Simulation summary

[r²SCAN] Ba2SnTiO6 [P4/mmm], Pmm2 starting configuration: E_form = -2.98 eV atom⁻¹
[GW (G₀W₀@PBEsol)] InGeTe3 [P-31m]: calculated band-gap energy = 0.81 eV
[rev-vdW-DF2] sulfur [C2/c], (100)-plane biaxial strain: +1.5%: direction-averaged hole mass mh (harmonic mean) = 1.763 mₑ, E(ε) − E(0) = 0.329 meV/atom, mean biaxial stress (tension positive) = 0.184 GPa
[HSE06] Ti4N3 [Cmmm]: calculated band-gap energy = 0.00 eV